Simulation summary

- BiSBr, sheet: DFT (PBE) ionization potential 6.58 eV
- Au2EuSn in Fm-3m: DFT (PBEsol) volume 21.7 Å³ per atom
- In3Ga3P4Sb2 in P3m1: PET-OMat-S (machine-learned potential) (remark: without LO-TO splitting) top optical phonon 338 cm⁻¹
- I3Y, sheet: DFT (PBE) electron affinity 3.48 eV